Calculated properties

When a niobium-on-magnesium substitution (NbMg) in post-perovskite MgGeO3 (1 in 6) is calculated with DFT (r2SCAN) (remark: doubtful), the energy of substitution is 4.73 eV.